Simulation summary

interstitial molecular N₂ in amorphous In-Ga-Zn-O with In:Ga:Zn of 1:1:2 was studied in r2SCAN meta-GGA (remark: a learned potential made the glass; not checked against measurements; a lower hop is often missed; one hop doesn't show how mobile it is), where its standard deviation across sites adjoining voids of the lowest barrier height ΔE‡ for one-step relocation of N₂ (net charge 0) equals 0.58 eV.
(O₂)_i in a-GaZnO (Ga:Zn = 1:5) was studied in r2SCAN meta-GGA (remark: a learned potential made the glass; not checked against measurements; it may sooner change its charge at most sites; a lower hop is often missed; one hop doesn't show how mobile it is), where its standard deviation across sites adjoining voids of the lowest barrier height ΔE‡ for one-step relocation of O₂ (net charge 0) equals 0.38 eV.